CuZnW$_{2}$O$_{8}$ (space group P2); PET-OMAD-S (machine-learned potential); volume 10.8 Å³ per atom
LuAgNb$_{4}$O$_{12}$ (space group P$\bar{1}$); PET-MAD-S 1.6 (machine-learned potential) (remark: without LO-TO splitting); highest zone-center phonon 954 cm⁻¹
NaCa$_{2}$Ta$_{3}$O$_{10}$ (space group P4/mmm); MACE-MPA-0 (machine-learned potential); volume 14.5 Å³ per atom
CaZnO$_{2}$ (space group R$\bar{3}$m); GW (G0W0@PBEsol); calculated smallest direct gap 4.634 eV